First-principles data

* ZrTiO4 (P2): DFT-r2SCAN net magnetization 0.00 μB/atom